First-principles data

Compound  System  Method  Remark  Quadrupole coupling C_Q of ¹⁷O [MHz]
amorphous InGaZnO4 (cooled at 3 K/ps)  O atom (bonded to 1 In and 2 Ga; 2.76 Å from the defect) at an O vacancy holding one H (charge -1; as H on metal; the missing O was bonded to 3 In; nearest metals In at 1.6 Å, In at 2.1 Å, In at 2.2 Å, Ga at 2.9 Å and Ga at 3.5 Å)  LAK on r²SCAN geometries  such values missed their lab check; a learned potential made the glass; metals trap two of the electrons, and in HSE06 such forms are almost never as stable as charge +1  4.45